First-principles data

Au9Hf [C2/m]; r2SCAN; permittivity at 633 nm (ε1): -8.4; permittivity at 633 nm (ε2): 19
Ba2RhPtBi4 [Amm2]; r2SCAN+rVV10; absorption of a small sphere in water (400 to 700 nm): 20 μm²/μm³; absorption of a small sphere in water (700 to 1350 nm): 7.5 μm²/μm³